reaction RhCl* + H* → Rh* + HCl* on Si-terminated MnP-type RhSi(011) (axes b < a < c)
functional: rev-vdW-DF2
TS Rh···Cl distance (bond cleavage): 4.25 angstrom
Cl-H bond length in the transition state (forming bond): 1.32 angstrom
magnitude of the imaginary vibrational wavenumber at the saddle point, slab kept rigid: 46 cm⁻¹
Q_ads^TS (Bader, net): -0.68 e
ΔZPE‡ (forward): -0.04 eV

InGaZnO4 with an amorphous structure, O atom (bonded to 2 In, 1 Ga and 1 Zn; 3.86 Å from the defect) at interstitial H (charge -1; as H on metal; nearest metals Zn at 1.6 Å, Zn at 1.7 Å, Ga at 2.5 Å, Ga at 2.8 Å and In at 3.5 Å)
functional: HSE06 on r2SCAN geometries
remark: such values missed their lab check; a learned potential made the glass; usually not the lowest form at this charge; includes a lasting rearrangement of the glass
C_Q(¹⁷O): 1.60 MHz